Simulation summary

We ran RPBE on rescaled rev-vdW-DF2 geometries on one Sb_Si substitutional defect in the outermost atomic plane of the h-MoSi2(10-11) surface with Si termination (remark: the same calculation in rev-vdW-DF2 missed its lab check on pure metals) and found that its E_subst for Sb replacing Si, with μ(Sb) = E(SbH3, gas) − (3/2)E(H2, gas) and μ(Si) = E(solid Si) per atom is -1.65 eV and its energy of the impurity at this site relative to the same kind of site 4.5 Å deep (negative means more stable here) is -2.83 eV. When Al in place of one W atom 3.1 Å below the W(100) surface is calculated with RPBE on rescaled rev-vdW-DF2 geometries (remark: the same calculation in rev-vdW-DF2 missed its lab check on pure metals), the substitution energy of Al for W relative to bulk Al and bulk W is 0.00 eV and the energy of the impurity at this site relative to the same kind of site 4.6 Å deep (negative means more stable here) is -0.46 eV.